Calculated properties

zirconium carbide [Fm-3m, no. 225], Hf_Zr, chemical potentials bounded by the elemental phases or spontaneous vacancy formation, competing compounds not considered by RPBE on r²SCAN geometries (remark: not checked against measurements) => solution energy (Zr-rich, Hf from bulk Hf) -1.06 eV, solution energy (C-rich, Hf from bulk Hf) -1.93 eV
atomic N adlayer on the Si-terminated TaSi2(10-12) surface, 9.8 N/nm² by rev-vdW-DF2 (remark: this method missed its lab check on pure metals; the layer reconstructs the surface, and other reconstructions may be lower) => mean adsorption energy per N atom (N taken from gaseous NH3 minus 3/2 H2, negative if exothermic) -0.13 eV
ruthenium [Fm-3m, no. 225], stretched along [111] with all other stress components relaxed to a constant 8 GPa hydrostatic pressure, stress and strain in excess of their hydrostatic values by DFT (r2SCAN) (remark: past the first instability in r2SCAN) => volume change (at 5% tensile strain) 3.2 %, volume change (at 7.5% tensile strain) 5.0 %, volume change (at 10% tensile strain) 6.8 %, volume change (at 12.5% tensile strain) 8.4 %, volume change (at 15% tensile strain) 10.1 %, volume change (at 17.5% tensile strain) 11.8 %
bare amorphous Al2O3, one impact of a neutral 15 eV Ar atom, incident at 90° to the surface plane, undeflected path 0.79 Å from O and 0.88 Å from Al, respectively 0.6 and 1.2 Å beneath the highest host atom, depth positive below that atom, target temperature 0 K by r²SCAN molecular dynamics (remark: the total energy wasn't well conserved; one trajectory, not a mean; a learned potential made the glass) => kinetic energy of the slab (at 70.8 fs) 6.92 eV, kinetic energy of the slab (at 93.1 fs) 6.79 eV, kinetic energy of the slab (at 117.1 fs) 6.18 eV, kinetic energy of the slab (at 159.1 fs) 5.25 eV, kinetic energy of the slab (at 537.1 fs) 1.80 eV
zinc-blende Si0.5Ge0.5, Nb_Si, an ordered alloy, charge -1, spin 1, about Td symmetry, nucleus: Si with 4 Ge at 2.40 Å, 6.79 Å from the atom with the most spin, mean of 12 alike, the higher in isotropic coupling's size of 2 such by r²SCAN on HSE06 geometries => net spin on the atom (in its Voronoi cell) 0.001 electrons
gas-phase conversion of W(OH)2Br3 to W(OH)3Br2 via protonolysis by H2O with release of HBr by transition-state theory with Eckart tunneling on PBE0-D3(BJ)//ωB97X-D3(BJ) (remark: the same calculation in ωB97M-V missed its lab check on rates; strong spin-orbit coupling is left out) => log10 of the rate constant in cm³ molecule⁻¹ s⁻¹ (100 °C, high-pressure limit) -15.9, log10 of the rate constant in cm³ molecule⁻¹ s⁻¹ (200 °C, high-pressure limit) -15.4, log10 of the rate constant in cm³ molecule⁻¹ s⁻¹ (300 °C, high-pressure limit) -15.1, log10 of the rate constant in cm³ molecule⁻¹ s⁻¹ (400 °C, high-pressure limit) -14.8
reaction Mo(N(CH3)2)4(g) + 32/13 BH3(g) → Mo(s) + 32/13 BH2N(CH3)2(g) + 8/13 HN(CH3)2(g) + 6/13 N2(g) + 24/13 CH4(g) by ωB97M-V with measured sublimation enthalpies (remark: this method missed its lab check) => reaction enthalpy at 298 K -7.63 eV
single Co adatom on the Cu_0.75Ga_0.25 top layer of Cu(100) by r²SCAN+rVV10 (remark: not checked against measurements; the added element's arrangement is assumed) => hopping diffusion barrier in the easiest direction 0.646 eV, barrier for exchange with a surface atom 0.640 eV
shorted FeCAP made of (001)-oriented Pca21 Hf0.5Zr0.5O2 and (111)-oriented, titanium-terminated TiN electrodes, 8-cation-plane film, ordered alloy, TiN (rock salt) strained in-plane to the film, abrupt interfaces, single domain, P referenced to cubic fluorite, W replacing the metal in the electrode's interfacial plane at the top interface, P pointing toward the top interface by LDA on r²SCAN+rVV10 geometries (remark: not checked against measurements) => out-of-plane electric field in the film (negative if it opposes the polarization) 3.3 MV/cm
hydroxylated α-cristobalite SiO2(101) (single silanols, 4.9 OH/nm²), band of the O-H stretch of weakly hydrogen-bonded OH bonded to Si (one mode per cell) at the reacting site after the step O-HfCl3* + Me2NNH2 → O-HfCl2(NHNMe2)* + HCl (earlier: HfCl4 binds at O-H and loses Cl as HCl), 1.6 nm² supercell by r²SCAN+rVV10 (remark: such values missed their lab check in r2SCAN+rVV10; the product may have lower forms; rough for a hydrogen-bonded group) => anharmonic wavenumber (Morse estimate) 3584 cm-1
inward migration of oxygen at the Si/Ti-terminated (0001) surface of Ti5Si3, weakest-bound O_ads of 5 per cell (10.4 atoms nm⁻²), starting in the first 2.15 Å below the surface and ending 2.15–4.3 Å below it, both at minimum-energy sites, coadsorbates staying on the surface by r²SCAN+rVV10 on rescaled rev-vdW-DF2 geometries (remark: not checked against measurements; the slab may have a lower magnetic state) => overall barrier (without zero-point energy) 2.46 eV
S migration along the Σ9 (221)[1-10] symmetrical tilt grain boundary in fcc Rh by DFT-PBEsol (remark: the same calculation in r2SCAN missed its lab check; may depend on the cell's width) => activation energy in the easiest direction minus the bulk's -1.74 eV, activation energy in the easiest direction minus the bulk's, plus the segregation energy -3.43 eV
C-on-Si substitutional center near the interface of SiO2 with the polar basal planes of 4H-SiC, 2.3 Å deep in a-SiO2 on C-face 4H-SiC (000-1), interface 2, 4 O neighbours by hybrid DFT (HSE06) (remark: one site in one model; involves a charge that breaks a bond of the interface's own; this method missed its lab check) => isotropic C-13 hyperfine coupling of the atom with the most spin (charge state -1) 103.8 MHz
Br-terminated Si(100)-(2×1) (one Br per dimer atom), one impact of a neutral 25 eV Ne atom, polar angle 0°, aim 0.1 Å from highest Si, trajectory clearing Br at 2.1 Å above the top by 0.77 Å and Si at the top by 0.10 Å, T_slab = 0 K by r²SCAN molecular dynamics (remark: one trajectory, not a mean) => greatest depth of the Ne (below the host's highest atom, negative above it) -2.81 Å, closest approach of the projectile to any Br atom 1.40 Å, closest approach of the projectile to any Si atom 2.93 Å, greatest recoil energy of any of the slab's Si atoms 0.72 eV, greatest recoil energy of any of the slab's Br atoms 8.43 eV
Ge(111), with one H on each top Ge atom, etch step H(g) → H (on the site's own Ge), with the surface's Ge-Ge (the named bond) parted (the first reaction of H• near the Ge-Ge back bond of (*Ge)2GeH2; once the site has reacted with 1 H2), 1.25 nm² cell by HSE06-D3(BJ)//r²SCAN+rVV10 (remark: its k-points omit Γ, so the gap may be too wide) => computed gap of the thin slab with its surface states (before the step) 1.88 eV, highest occupied level of the slab (before the step, relative to vacuum) -4.91 eV, lowest unoccupied level of the slab (before the step, relative to vacuum) -3.03 eV, computed gap of the thin slab with its surface states (with the products adsorbed) 0.73 eV
amorphous oxide of In and Zn in the atomic ratio 1:5, O atom (of a hydroxyl; neighbours Zn at 1.98 Å (which has 4 O), Zn at 2.01 Å (5 O), Zn at 2.14 Å (5 O); H at 0.968 Å; 0.97 Å from the defect) at interstitial H (charge -1; as a hydroxyl; nearest metals Zn at 2.2 Å, Zn at 2.3 Å, Zn at 2.4 Å, Zn at 2.4 Å and Zn at 2.5 Å) by HSE06 ΔSCF on r²SCAN geometries (remark: a learned potential made the glass; metals trap two of the electrons, and in HSE06 such forms are almost never as stable as charge +1; includes a lasting rearrangement of the glass; without the cell's charged background, about 0.2 eV higher per unit of positive charge) => core-level O 1s binding-energy shift (relative to its element's mean in the defect-free film) 0.98 eV